CsEr<sub>3</sub>Se<sub>5</sub> [Pnma] was studied in r2SCAN+rVV10, where its mean Bader basin volume (Cs) equals 38.6 Å³, its mean Bader basin volume (Er) equals 15.5 Å³ and its mean Bader basin volume (Se) equals 36.2 Å³.
Within DFT (r2SCAN), calcium pyroniobate (Ca<sub>2</sub>Nb<sub>2</sub>O<sub>7</sub>) [P-1] is found to have a mean Bader basin volume (Ca) of 12.3 Å³, a mean Bader basin volume (Nb) of 11.0 Å³ and a mean Bader basin volume (O) of 16.6 Å³.